r2SCAN+rVV10 run on free-standing (001) slab of monoclinic (P21/c) HfO2 with 6 cation layers, double-sided H2O adsorption, 4 per side per 26 Å² cell (remark: not checked against measurements) finished: interlayer separation Δz between cation planes 1 and 2 (plane 1 at the surface, two-face average) = 2.610 Å, interlayer separation Δz between cation planes 2 and 3 (plane 1 at the surface, two-face average) = 2.589 Å, interlayer separation Δz between cation planes 3 and 4 (plane 1 at the surface, two-face average) = 2.593 Å
r2SCAN+rVV10 run on vacuum-separated Hf0.5Zr0.5O2 (001) slab containing 6 cation planes and constructed from the tetragonal structure (space group P42/nmc), 2 HF adsorbed on each side of the slab per 26 Å² cell, Hf and Zr on alternating planes, indexed to a 3.6 × 3.6 × 5.2 Å bulk cell (remark: not checked against measurements; it may have no barrier to the lower form; only metastable) finished: interlayer separation Δz between cation planes 1 and 2 (plane 1 at the surface, two-face average) = 2.779 Å, interlayer separation Δz between cation planes 2 and 3 (plane 1 at the surface, two-face average) = 2.562 Å, interlayer separation Δz between cation planes 3 and 4 (plane 1 at the surface, two-face average) = 2.569 Å
r2SCAN+rVV10 run on free-standing ZrO2 slab (parent phase: antipolar orthorhombic Pbca, orientation: (100), cation layers: 6), indices for (a, b, c) = (10.1, 5.3, 5.1) Å, 1 HF(ads) per 27 Å² on each side (remark: not checked against measurements) finished: interlayer separation Δz between cation planes 1 and 2 (plane 1 at the surface, two-face average) = 2.322 Å, interlayer separation Δz between cation planes 2 and 3 (plane 1 at the surface, two-face average) = 2.712 Å, interlayer separation Δz between cation planes 3 and 4 (plane 1 at the surface, two-face average) = 2.323 Å